We ran r2SCAN meta-GGA on the recoil ejection of MoS from the surface of (100)-oriented molybdenum with 7.6 × 10¹⁴ sulfur atoms/cm² added to its bare surface (kick along the outward normal to the entire MoS group with the ligands it shares with neighbours, 9 Mo–Mo, 3 Mo–S and 4 S–Mo surface bonds, Mo 1.25 Å beneath the top atom, cell area 0.79 nm², 0 K) and found that its avg. Bader charge (bonded Mo neighbors, pre-kick) is 0.30 e and its avg. Bader charge (bonded S neighbors, pre-kick) is -0.82 e.